First-principles data

Compound; Space group; Theory; Shear modulus G [GPa]; Modulus of elasticity [GPa]
Mn5Ga; Cmmm; r2SCAN; 55; 134
AuPtBa₂; Amm2; r2SCAN; 17; 45